r2SCAN run on Nb2Si2V (P4/mbm, tetragonal), (101) facet, 12.4 Å film finished: γ_surf = 2.6 J/m²